Simulation summary

| formula | symmetry | case | method | remark | result |
|---|---|---|---|---|---|
| K₂ThI₂Br₄ | C2/m | - | HSE06+D3(BJ) | - | theoretical band gap 4.71 eV |
| Mg₃MoP₄ | Pmn2₁ | +1% strain along the [100] axis, no transverse cell relaxation | B1WC | - | theoretical band gap 1.41 eV |
| Ba₂IrO₄ | I4/mmm | (110) biaxial strain, ε = -1% | DFT-r2SCAN | - | density of states within about 0.2 eV of the Fermi level 0.498 states/eV per atom; energy relative to the unstrained cell 2.139 meV/atom; mean in-plane stress, positive in tension -2.308 GPa |
| GaAlB2Sb4 | Pmm2 | +3% biaxial strain in the (001) plane, other dimensions held | DFT-r2SCAN | without LO-TO splitting | highest zone-center phonon 487 cm⁻¹ |
| CsRbCa₂As₂ | P4mm | - | DFT-PBEsol | - | lowest optical phonon at the zone centre (negative if imaginary) 45.30 cm⁻¹; mean electronic relative permittivity 6.151; long-wavelength refractive index (mean over directions) 2.480; birefringence (extraordinary less ordinary index) -0.084 |
| beta-V₂O₅ | - | ε_[100] = -1.2%, uniaxial | r2SCAN+D3(BJ) | - | lowest optical phonon at the zone centre (negative if imaginary) 102.9 cm⁻¹ |
| Ba4CuAu | P2/m | - | DFT-PBEsol | - | density of states within about 0.4 eV of the Fermi level 0.914 states/eV per atom; highest zone-centre vibration of the computed cell 101.1 cm⁻¹; energy of mixing from Ba2Cu and Ba2Au in the I4/mmm structure 0.633 meV/atom |
| NaLaOsH₆ | F4̄3m | - | PBEsol+D3(BJ) | - | bulk modulus 69 GPa |
| Al₄CN₂O | I4̄2m | - | PBEsol on HSE06 bands with spin–orbit coupling | - | electron mobility at 300 K (mean over directions) 466.6 cm²/(V s); electron mobility at 300 K (in the basal plane) 441.7 cm²/(V s); electron mobility at 300 K (along c) 516.3 cm²/(V s); hole mobility at 300 K (mean over directions) 78.69 cm²/(V s); hole mobility at 300 K (in the basal plane) 58.03 cm²/(V s); hole mobility at 300 K (along c) 120.0 cm²/(V s) |
| Y₂AlGaO₄S₂ | I4mm | - | rev-vdW-DF2 | - | hole mass (harmonic mean over directions) 0.771 m_e; energy of mixing from YAlO2S and YGaO2S in the P4mm structure 2.181 meV/atom |
| Mg2NiAu3 | R-3m | - | DFT-HSE06 | - | theoretical band gap 0.00 eV |
| W₂N | Pmmn | - | DFT-r2SCAN | - | volume 12.1 Å³ per atom |